Calculated properties

crystal & space group & functional & remark & magnetic moment [μB/atom] \\
\hline
tetragonal Mg$_{2}$Zr$_{7}$Pt & P4/mmm, No. 123 & DFT (r2SCAN) & - & 0.00 \\
CsZn2(BO3)Cl2 & R32 & r2SCAN+rVV10 & - & 0.00 \\
tetragonal Mg$_{3}$ZnSe$_{4}$ & I$\bar{4}$2m, No. 121 & HSEsol & - & 0.00 \\
hexagonal Sr$_{3}$AlN$_{3}$ & P6$_{3}$/m, No. 176 & hybrid DFT (HSE06) & - & 0.00 \\
orthorhombic RbNbB$_{2}$O$_{6}$ & Pmn2$_{1}$, No. 31 & hybrid DFT (HSE06) & - & 0.00 \\
orthorhombic KNaFeO(PO$_{4}$) & Pbcn, No. 60 & DFT (r2SCAN) & - & 0.00 \\
monoclinic MnPdH$_{3}$ & C2/c, No. 15 & DFT (r2SCAN) & - & 0.00 \\
bismuth ruthenate pyrochlore & - & DFT-PBEsol & - & 0.00 \\
β-niobium oxynitride & - & DFT-PBE & - & 0.00 \\
hexagonal CaAuBi & P6$_{3}$mc, No. 186 & r2SCAN+rVV10 & - & 0.00 \\
orthorhombic SrCr$_{2}$Se$_{4}$ & Imma, No. 74 & DFT (r2SCAN) & - & 0.86 \\
GaVCl3 & Cmcm & r2SCAN+U+rVV10 & - & 0.00 \\
monoclinic Co$_{2}$V$_{3}$O$_{10}$ & C2/m, No. 12 & DFT (r2SCAN) & - & 0.07 \\
cubic TmPt$_{2}$ & Fd$\bar{3}$m, No. 227 & DFT-PBE & 4f moments left out & 0.00 \\
tetragonal Ta$_{2}$NbAu & P4$_{2}$/mmc, No. 131 & DFT (r2SCAN) & the magnetic order is undecided & 0.09 \\
hexagonal K$_{3}$CuO$_{3}$ & P6$_{3}$/m, No. 176 & DFT (r2SCAN) & the magnetic order is undecided & 0.29 \\